HSE06+D3(BJ) gives a vacant O site near the amorphous SiO2/monolayer MoS2 interface (6.5 Å into the amorphous SiO2 from interface 2, at a site bonded to 2 Si) (remark: one site in one model; one charge is only metastable; includes a wider rearrangement of the stack; this method missed its lab check) a transition level above valence band of monolayer MoS2 (+2/0) of -0.69 eV, a transition level below conduction band of monolayer MoS2 (+2/0) of 2.81 eV, a transition level above valence band of amorphous SiO2 (+2/0) of 2.05 eV and a transition level below conduction band of amorphous SiO2 (+2/0) of 5.42 eV.
TASK predicts that H_i near the a-Al2O3/1L-MoS2 interface (0.4 Å into the monolayer MoS2 from interface 1, bonded to 1 O at charge +1, bonded to 1 S at charge -1) (remark: one site in one model; a metastable level in HSE06; includes a wider rearrangement of the stack; the same calculation in HSE06 missed its lab check) has a transition level above valence band of monolayer MoS2 (0/-1) of 1.67 eV.